| Crystal | Case | Theory | Remark | Binding energy to the surface (negative if bound) [eV] |
|---|---|---|---|---|
| SiMe2(NMe2)2 adsorbed on amorphous SiO2 with 4.1 OH per nm² | molecular adsorption, coverage 0.69 nm⁻² | ωB97M-V//r2SCAN+rVV10 | the same calculation in r2SCAN+rVV10 missed its lab check; one small patch, and a learned potential made the glass; the surface is metastable, as it has a lower form | -1.22 |